Calculated properties

Within r²SCAN, Sr3Ge2N2 in P21/m is found to have an average Bader volume per Sr atom of 19.7 Å³, an average Bader volume per Ge atom of 30.0 Å³ and an average Bader volume per N atom of 18.6 Å³.

Li4GeSiO6 in C2 was studied in r²SCAN, where its O 2p orbital occupancy per atom equals 5.2 and its centre of gravity of the occupied O 2p states with respect to the top of the valence band equals -2.27 eV.